DFT results

PtCo2FeN (P4/mmm), ε_biax = -1% in the (001) plane by LDA => volume 10.3 Å³ per atom
ordered W0.25Mo0.75STe (P-6m2) by r²SCAN+D3(BJ) => volume 21.3 Å³ per atom
Cd2Pd5Mg (I4/mmm) by GAM (remark: doubtful: it relaxed to a cell whose proportions differ from the given one's by over 8%) => volume 17.4 Å³ per atom
Pb5Al6 (R-3c) by PBEsol => volume 26.4 Å³ per atom
Hg8Ag (I4/mmm) by r2SCAN => volume 24.5 Å³ per atom
Ag3Cr (I4/mmm) by r²SCAN+rVV10 => volume 16.7 Å³ per atom
SnPbTe2 (P21/m) by rev-vdW-DF2 (remark: doubtful: it relaxed to a cell whose proportions differ from the given one's by over 8%) => volume 33.4 Å³ per atom
Ga2Ag2Ca2Ba (R-3m) by PET-OMat-S (machine-learned potential) => volume 28.9 Å³ per atom
In2AgAu (P3m1) by PBEsol => volume 20.7 Å³ per atom
Cd6S2SeTe3 (Cm), -1% biaxial strain in the (001) plane by Stillinger-Weber (force field) => volume 29.3 Å³ per atom
ZrMoSe2Te2 (P-3m1) by rev-vdW-DF2 => volume 24.2 Å³ per atom
Hg2Mg2Sr (I4/mmm), ε_biax = +2.4% in the (100) plane by PBEsol => volume 25.6 Å³ per atom
Sn2Pd2Y (I4/mmm) by PBEsol => volume 21.4 Å³ per atom
BiGa2Sr2 (Cmmm), ε_biax = +1% in the (001) plane by HSE06 => volume 29.9 Å³ per atom
YLaCN2O2 (P3m1) by LAK => volume 15.6 Å³ per atom
ordered Ba0.5Ca0.5Se0.5Te0.5 (R3m) by r2SCAN => volume 34.5 Å³ per atom
Hf2SnS5Te (P3m1) by rev-vdW-DF2 => volume 23.1 Å³ per atom
Sn2RbTlO3 (R-3m) by HSE06 => volume 23.0 Å³ per atom
Ti2Co3NiSiGe3 (P1), -2% uniaxial strain along [100] by HSE06 => volume 13.1 Å³ per atom
In2AlN3 (Cm) by SevenNet-0 (machine-learned potential) => volume 14.1 Å³ per atom
Y4SeTe5 (C2/m) by HISS => volume 33.9 Å³ per atom
V4WTi5 (P4/mmm), at 4 GPa by MACE-MPA-0 (machine-learned potential) => volume 14.4 Å³ per atom
Ni3Pt3Ti2 (Pmmm), +1% [010] uniaxial strain by EAM (force field) => volume 13.8 Å³ per atom
WOCl2 (C2/m), at 6 GPa by r²SCAN+rVV10 => volume 16.9 Å³ per atom